First-principles data

Ge3 Si2 Sn1 (space group Imm2, #44)
functional: GW (G₀W₀@PBE)
computed bandgap: 0.71 eV

Cd2SnCuO4 (cadmium tin copper oxide) (space group Pmm2, #25)
functional: PBEsol
largest single-site spin moment (m_max): 0.513 μB